First-principles data

With ωB97M-V//r²SCAN+rVV10, we obtain for HfCp(NMe2)3 adsorbed on fluorinated β-Ga2O3(010), with 2.9 terminal F and 8.7 bridging F per nm² (coverage 0.73 per nm², intact) (remark: not checked against measurements; the surface is metastable, as it has a lower form) an energy of adsorption, negative when adsorption is favorable of -3.51 eV.
With optB88-vdW//rev-vdW-DF2, we obtain for N(CH₃)₃ on the γ-TiAl(110) surface terminated by Al (remark: the same calculation in rev-vdW-DF2 missed its lab check) an Ead (negative = bound) of -1.12 eV and a formation energy w.r.t. CH₄(g) + NH₃(g) + H₂(g) of 1.49 eV.